## beta-trisilicon tetranitride, Hᵢ defect, charge +1, C3 symmetry, local vibrational mode: the 3rd highest of 3, mostly of atoms other than the defect's H, 2-fold degenerate, in a phonon gap
r2SCAN results
remark: its lab check passed, but had no case like this; may lie within the host's longitudinal optical band
harmonic wavenumber: 765 cm-1

## monoclinic hafnium(IV) oxide [#14], Hfᵢ defect, total magnetization (μB): 1 for q = +3, 0 for q = +2
r2SCAN results
remark: this method missed its lab check
transition level above valence band (+3/+2): 3.13 eV
transition level below conduction band (+3/+2): 1.46 eV

## gallium monoarsenide [#216], under (111)[1̄1̄2] shear, all other stress components relaxed
r2SCAN results
volume change (at 21% shear strain): 0.1 %
volume change (at 24.5% shear strain): 0.2 %
volume change (at 28% shear strain): 0.3 %
volume change (at 31.5% shear strain): 0.5 %
volume change (at 35% shear strain): 0.5 %

## CH₃CH₂CH₂CH₂(ads) on the mixed Ni–Si termination of NiSi(010) (unit cell edges b < a < c)
rev-vdW-DF2 results
net Bader charge on the adsorbate: -0.62 e
work function change on adsorption (one adsorbate per 1.16 nm²): -0.43 eV
highest harmonic wavenumber of the adsorbate: 3008 cm-1

## gas-phase reaction MoO2Cl2 → MoOCl2 + O
CCSD(T)//PBE0-D3(BJ) results
remark: not checked against measurements
bond dissociation enthalpy at 298 K: 589.6 kJ/mol

## pristine α-Al₂O₃(0001), ordered monolayer of the alcohol C8H18O (R-OH → RO* + H*, R = octyl, H* on a surface anion), packing density 5.11 molecules/nm², 1 per supercell
rev-vdW-DF2 results
remark: this kind of calculation missed its lab check
monolayer thickness (from the uncoated surface's top atom to the molecules', not counting H): 11.6 Å

## one He atom on free-standing graphene with a divacancy
HSE06-D3(BJ) on r2SCAN+rVV10 geometries results
remark: r2SCAN+rVV10 missed its lab check on the few such cases measured; partly strain, at r2SCAN+rVV10's lattice constant
energy relative to the free gas (at the transition state for passing through): 2.96 eV
barrier to pass through the sheet from its physisorption well: 2.98 eV

## amorphous gallium zinc oxide with an atomic Ga:Zn ratio of 1:2, Zn atom (neighbours O at 1.89, 1.95 and 1.97 Å; nearest metal Ga at 2.55 Å; 5.38 Å from the defect) at an O vacancy holding one H (charge 0; as H on metal; the missing O was bonded to 2 Ga and 1 Zn; nearest metals Zn at 1.6 Å, Ga at 1.8 Å, Zn at 3.0 Å, Ga at 3.0 Å and Zn at 3.4 Å)
HSE06 on r2SCAN geometries results
remark: not checked against measurements; a learned potential made the glass; the isotropic part lacks core polarization; this form is never the stable one in HSE06
isotropic ⁶⁷Zn hyperfine coupling: 195 MHz
principal ⁶⁷Zn hyperfine value (smallest in size): 181 MHz
principal ⁶⁷Zn hyperfine value (middle in size): 184 MHz
principal ⁶⁷Zn hyperfine value (largest in size): 222 MHz